Simulation summary

| Compound | Symmetry | System | Method | Remark | E_vac − EF [eV] |
|---|---|---|---|---|---|
| Ag3Rh2Mg4 | P-3m1 | (10-10) facet, 3.8-Å-thick slab | mBEEF | doubtful | 3.6 |
| MgSc4PtCu2 | R-3m | (10-10) surface, 5.4 Å film | r2SCAN | - | 3.4 |
| Co3Si | I4/mcm | (101) surface, 4.0 Å film | HSE06 | doubtful | 4.6 |
| CuAu2 | Pnma | (100) facet, 8.3-Å-thick slab | WC | - | 4.7 |
| NiNb2 | I4/mcm | (100) facet, 9.2-Å-thick slab | HSEsol | - | 3.7 |
| La3P2 | R-3m | (11-20) facet, 4.1-Å-thick slab | PBEsol | - | 2.3 |
| In3Se | R-3m | (10-10) surface, 3.4 Å film | LDA | doubtful | 4.5 |
| RuWTa4 | P4/mmm | (110) facet, 9.0-Å-thick slab | r²SCAN+SOC | - | 4.7 |
| Al2In3Ti3 | P-62m | (10-10) facet, 19.2-Å-thick slab | HSE06 | - | 3.9 |
| AlTaB | Cmcm | (001) facet, 7.7-Å-thick slab | r²SCAN+SOC | - | 4.1 |
| Sc5As4Se | Immm | (010) facet, 10.8-Å-thick slab | r2SCAN | - | 3.8 |
| PbLi2Rb2O4 | C2/m | (010) facet, 5.1-Å-thick slab | LDA | - | 3.9 |
| Pd4PtRh | C2/m | (001) facet, 4.2-Å-thick slab | HSE06 | - | 5.2 |
| Ta2PtPd4 | C2/m | (100) surface, 4.4 Å film | r²SCAN+rVV10+SOC | - | 4.5 |
| Sc2PBi | R3m | (11-20) facet, 5.6-Å-thick slab | PBEsol | doubtful: this method may have relaxed the cell to another structure than the given one | 3.2 |
| Ga3PtRu2 | Cmmm | (010) facet, 12.7-Å-thick slab | WC | - | 4.8 |
| AlAuMgCa | C2/m | (001) facet, 7.6-Å-thick slab | TASK | - | 2.9 |
| Sn5In4 | C2/m | (010) facet, 7.2-Å-thick slab | HSEsol | - | 4.1 |
| Pd12W | Im-3 | (001) facet, 11.0-Å-thick slab | BLYP | - | 4.6 |
| Zn2Au4Ce | I4/mmm | (100) facet, 6.9-Å-thick slab | rVV10 | - | 4.7 |
| CuBaAs | I41md | (100) facet, 6.6-Å-thick slab | rev-vdW-DF2 | - | 3.4 |
| GeSiCSn | Pmm2 | (100) facet, 5.4-Å-thick slab | HSE06 | - | 4.6 |
| BiNi2LaAs | P4/nmm | (100) facet, 4.4-Å-thick slab | r2SCAN | doubtful: the cells may differ in a second way, such as a distortion that only some of them made, so their differences needn't come from the stated change | 4.1 |
| GaZn2Au2Sc | P-3m1 | (10-10) facet, 11.6-Å-thick slab | r²SCAN+SOC | - | 4.6 |